An O atom (bonded to 1 In and 2 Ga; 3.84 Å from the defect) at interstitial H (charge -1; as a hydroxyl; nearest metals Zn at 2.3 Å, In at 2.6 Å, Zn at 2.9 Å, In at 2.9 Å and Ga at 2.9 Å) in InGaZnO<sub>4</sub> in a low-density amorphous state at 5.53 g/cm³ was studied in r2SCAN meta-GGA (remark: not checked against measurements; a learned potential made the glass; metals trap two of the electrons, and in HSE06 such forms are almost never as stable as charge +1; without the cell's charged background, about 0.2 eV higher per unit of positive charge; with the core hole its sign may differ), where its initial-state O 1s binding energy relative to the average for oxygen in the defect-free film equals 1.03 eV and its initial-state ΔBE(O 1s) vs. the same atom without the defect equals 0.28 eV.
Within B2GP-PLYP-D3(BJ)//ωB97X-D3(BJ), the gas-phase dissociative electron attachment e⁻ + HfCpBr2 → HfBr2 + Cp⁻ (remark: not checked against measurements) is found to have a 0 K thermochemical limit for the reaction of 3.00 eV.
the gas-phase dissociative electron attachment e⁻ + SnCl3(NEt2) → SnCl2(NEt2)⁻ + Cl was studied in PBE0-D3(BJ)//ωB97X-D3(BJ) (remark: not checked against measurements), where its 0 K thermochemical limit for the reaction equals 0.31 eV.
Tetrakis(ethylmethylamido)hafnium adsorbed on a full inhibitor layer of bis(dimethylamino)dimethylsilane (bound by SiMe2(NMe2)2 + H* → SiC4H12N* + C2H7N; 2.1 per nm²), less one molecule per cell, on amorphous SiO<sub>2</sub> with 4.1 OH/nm² (1.45 nm² cell, gas at 10 Pa) was studied in transition-state theory on rev-vdW-DF2//r2SCAN+rVV10 (remark: not checked against measurements; one patch of a glass that a learned potential made; the reference layer relaxed to a lower form; the slab has a lower form; with estimated vibrations), where its log10 θ<sub>eq</sub> of the intact molecule at 250 °C, neglecting reactions equals -9.3.
the dissociation of an isolated CCl<sub>2</sub> molecule into CCl and Cl⁻ upon capture of a free electron was studied in r2SCAN-D4//ωB97X-D3(BJ) (remark: not checked against measurements), where its 0 K thermochemical limit for the reaction equals -0.22 eV.
An O atom (bonded to 4 In; 2.82 Å from the defect) at interstitial H (charge -1; as H on metal; nearest metals Zn at 1.6 Å, In at 2.0 Å, In at 3.3 Å, Ga at 3.4 Å and In at 3.6 Å) in a-InGaZnO (In:Ga:Zn = 2:2:1) was studied in HSE06 on r2SCAN geometries (remark: such values missed their lab check; a learned potential made the glass; usually not the lowest form at this charge; includes a lasting rearrangement of the glass), where its ¹⁷O QCC (C_Q) equals 1.44 MHz.
Within ωB97M-V/SMD//B3LYP-D4, the cleavage of the Si–N bond of the silicon nitride cluster model Si(NHSiH<sub>3</sub>)<sub>2</sub>F-NHSiH<sub>3</sub> by H<sub>2</sub>SO<sub>4</sub> in aqueous solution (3 further explicit waters, etchant at 1 mol/L, its parts already together, associative path) (remark: this method missed its lab check; another path, with a much lower barrier, may be taken instead; ωB97M-V's Si-N barriers are far below those from measured etch rates) is found to have a gas-phase electronic energy component of the Gibbs free energy of activation at 25 °C of -149.6 kJ mol⁻¹, a solvation contribution to the Gibbs free energy of activation (implicit solvent, 25 °C) of 100.9 kJ mol⁻¹, a zero-point correction to the Gibbs free energy barrier at 25 °C of 12.3 kJ mol⁻¹, a thermal enthalpy component of the free energy barrier at 25 °C of 0.7 kJ mol⁻¹ and a −TΔS contribution to ΔG‡ at 25 °C of 56.9 kJ mol⁻¹.
An interstitial oxygen atom (O<sub>i</sub>) in cubic PtAl<sub>2</sub> [Fm-3m] (most stable site, O next to 2 Al and 1 Pt, O taken from O2 gas) was studied in r2SCAN+rVV10 on rescaled r2SCAN geometries (remark: not checked against measurements; a lower, broken-up form of the interstitial isn't counted), where its solution energy E<sub>sol</sub> excluding zero-point energy equals -1.77 eV and its ZPE-corrected solution energy (ZPE from r2SCAN) equals -1.74 eV.
A Si atom (bonded to 4 O at 1.60 to 1.63 Å; 7.6 Å into the amorphous HfSiO4 from the interface) in a stack of HfSiO<sub>4</sub>/Si(001) stack was studied in HSE06 hybrid DFT (remark: one small model of the interface), where its q<sub>IAO</sub>(Si) in the ground state equals 1.79 e.
A C atom (bonded to 2 H and 2 C; C-C 1.52 Å) of intact adsorbed BuNH2 on pristine Mo(110) (coverage 0.89 per nm²) was studied in r2SCAN ΔSCF on r2SCAN+rVV10 geometries (remark: not checked against measurements), where its initial-state part of the C 1s shift (relative to C bonded to 2 H and 2 C in gaseous BuNH2, 1.52 and 1.52 Å from its heavy neighbours, after adding the adsorbate-free surface's work function) equals 1.18 eV.
Substitutional gold on the zinc site (Au<sub>Zn</sub>) in wurtzite ZnO (charge +2, spin 1/2, about Cs symmetry, nucleus: O with 1 Au at 2.02 Å and 3 Zn at 2.02 to 2.05 Å, 2.79 Å from the atom with the most spin) was studied in HSE06 hybrid DFT, where its ¹⁷O HFC principal value A<sub>ii</sub> (lowest in magnitude) equals 1.99 MHz, its intermediate-magnitude principal value of the ¹⁷O hyperfine tensor equals 3.80 MHz, its principal component of A(¹⁷O) with the largest absolute value equals -8.64 MHz and its core-polarisation term of the isotropic ¹⁷O HFCC equals 2.10 MHz.
an extra F atom in amorphous Ti42Si8N50 (mean over cells) was studied in r2SCAN meta-GGA (remark: not checked against measurements; a learned potential made the glass), where its zero-point correction to the activation energy of permeation (from F2 gas) equals 0.02 eV.